First-principles data

MgTi2Rh3 (space group #123) by optB88-vdW → mean atomic volume 15.0 Å³ per atom
ScZrRuAu (space group P4mm), on the lattice of ScZrRuRh by r2SCAN → average distance from each atom to its closest neighbor 2.768 Å, avg. NN distance at the Au site (8 neighbors) 2.855 Å
Fe2Co (space group #227) by PET-OMat-S (machine-learned potential) → mean atomic volume 11.5 Å³ per atom
MnCu2SiS4 (space group #31) by HSE06 → calculated bandgap 2.52 eV